Simulation summary

## theta-alumina, F_O–N_O complex, charge -1, spin 1/2, on the O site with 3 Al at a mean 1.83 Å and the O site with 4 Al at a mean 1.93 Å, about C1 symmetry, nucleus: Al with 4 O at 1.78 to 1.85 Å, 2.6 Å from the atom with the most spin
DD-PBE0 on HSE06 geometries results
remark: this charge is never the stable one
²⁷Al quadrupolar coupling constant: 4.63 MHz
N↑ − N↓ in the atom's Voronoi cell: 0.213 electrons

## aluminum nitride, Ca_Al–Y_Al complex, charge +1, spin 1, about Cs symmetry, nucleus: Al with 4 N at 1.85 to 1.90 Å, 1.9 Å from the atom with the most spin, mean of 2 alike
PBEsol on HSE06 geometries results
²⁷Al quadrupolar coupling constant: 5.16 MHz
N↑ − N↓ in the atom's Voronoi cell: -0.002 electrons